Simulation summary

## orthorhombic K2 Li2 S4 Ti1 [C222]
hybrid DFT (HSE06) results
E<sub>f</sub>: -1.49 eV/atom

## MgSn2 [C2/c], on the lattice of MgIn2
DFT-LDA results
DOS within ~0.2 eV of E<sub>F</sub>: 0.439 states/eV per atom